Mo (space group Im-3m), interstitial He at the 1/2⟨111⟩ screw dislocation, Burgers vector 1/2⟨111⟩, line along ⟨111⟩, one defect per 8.1 Å of line by r²SCAN on PBEsol geometries (remark: this method missed its lab check in other metals) -> segregation energy to the dislocation, sign chosen so that positive means attraction 1.16 eV
RuO4 on the silanol-free α-quartz SiO2(0001) surface terminated by Si–O–Si bridges, coverage 0.70 per nm², intact by ωB97M-V//r²SCAN+rVV10 (remark: not checked against measurements) -> adsorption energy (negative if bound) -0.34 eV
baddeleyite (zirconia), oxygen–zirconium divacancy, charge -3, spin 1/2, on the O site with 3 Zr at a mean 2.09 Å, about C1 symmetry, nucleus: O with 4 Zr at 2.16 to 2.28 Å, 2.25 Å from the atom with the most spin by PBEsol on HSE06 geometries (remark: the sign means little, as η is near 1) -> nuclear quadrupole coupling constant of ¹⁷O -0.57 MHz
amorphous InGaZnO4, O atom (bonded to 1 In, 1 Ga and 2 Zn; 2.95 Å from the defect) at an O vacancy (charge +2; the missing O was bonded to 2 In and 1 Zn; nearest metals Zn at 2.1 Å, In at 2.2 Å, In at 2.4 Å, Ga at 3.1 Å and Ga at 3.4 Å) by LAK on r²SCAN geometries (remark: such values missed their lab check; a learned potential made the glass) -> ¹⁷O quadrupolar coupling constant C_Q 3.32 MHz
OH-terminated m-HfO2(-111) (terminal OH: 2.3 nm⁻², bridging OH: 2.3 nm⁻²), surface O atom (bonded to 3 Hf, and to Si of the adsorbate; 1.2 Å below the adsorbate-free surface's top heavy atom) beside intact adsorbed SiH4, coverage 0.76 per nm² by r²SCAN ΔSCF on r²SCAN+rVV10 geometries (remark: its lab check passed, but had no case like this) -> O 1s binding energy (referenced to the vacuum level of the adsorbate-free surface, calibrated to one measured line) 536.14 eV, O 1s binding energy shift relative to the substrate peak 0.94 eV, initial-state O 1s chemical shift referenced to the substrate signal 0.55 eV, ΔBE_final(O 1s) vs. substrate peak 0.39 eV
silicon (space group Fd-3m), B_i at the 90° Shockley partial, Burgers vector 1/6⟨112⟩, line along ⟨110⟩, glide plane (111), core structure: glide set, with the double-period reconstruction, one defect per 15.4 Å of line by HSE06 on r²SCAN geometries (remark: the same calculation in r2SCAN missed its lab check; the core shifts or is rebuilt, so it depends on the defects' spacing) -> defect–dislocation interaction energy, attraction counted as positive, Fermi energy 0.09 eV above the valence band edge 1.49 eV, defect–dislocation interaction energy, attraction counted as positive, Fermi energy 0.97 eV above the valence band edge 2.39 eV
reaction hfac* + O* → CF3C(O)CC(CF3)O* + OH* on Rh(111), hfac: hexafluoroacetylacetonate by harmonic transition-state theory on rev-vdW-DF2 (remark: this method missed its lab check on barriers) -> log10 of the forward rate constant in s⁻¹ at 200 °C, per site at unit coverages -0.4, log10 of the forward rate constant in s⁻¹ at 300 °C, per site at unit coverages 2.1, log10 of the forward rate constant in s⁻¹ at 400 °C, per site at unit coverages 3.8, log10 kb (s⁻¹ per site, unit coverages) at 300 °C 5.1
bare Ru(0001), C atom (bonded to 3 H and Si; one of 3 alike) of intact adsorbed SiMe3(OEt), coverage 0.99 per nm² by PBEsol ΔSCF on r²SCAN+rVV10 geometries (remark: not checked against measurements; at best metastable, as a reacted form is lower; the hole is probably overscreened in this small cell; a charge-transfer final state, so the main line may lie higher) -> core-level C 1s binding-energy shift (relative to C bonded to 3 H and Si in gaseous SiMe3(OEt), after adding the adsorbate-free surface's work function) 0.36 eV
SiH4/Ir(111), clean surface, coverage 0.98 per nm², reacted: split into SiH (on Ir) and 3 × H (on Ir), 3 Si-H bonds opened by r²SCAN+rVV10 -> nonlocal dispersion component of E_ads -0.33 eV